Computed values

Q: What does DFT (r2SCAN) give for Nb_Hf in monoclinic hafnium(IV) oxide (net spin 0 μB at charge +1 and 1 μB at charge 0) (remark: such barriers missed their lab check, and real ones can be far lower)?
A: The Marcus capture barrier (electron capture at charge +1) is 0.11 eV.

Task: estimate the DFT (r2SCAN) result for Cl_Si in diamond cubic elemental silicon in Fd-3m (net spin 0 μB at charge +1 and 1 μB at charge 0) (remark: the spin is unsure; may be a broken-symmetry spin state; other motions may carry the capture; such barriers missed their lab check, and real ones can be far lower).
Answer: Marcus capture barrier (electron capture at charge +1) 0.11 eV